DFT results

HISS run on interstitial-type O defect near the interface of a monoclinic HfO₂(001) layer on non-crystalline SiO₂, 5.2 Å into the amorphous SiO2 from interface 2, bonded to 1 O + 2 Si at charge +1, bonded to 2 Si at charge -2 (remark: one site in one model; a metastable level in HSE06; the same calculation in HSE06 missed its lab check) finished: height of the 0/-1 charge-state transition level above the valence band maximum of monoclinic HfO₂ = 3.61 eV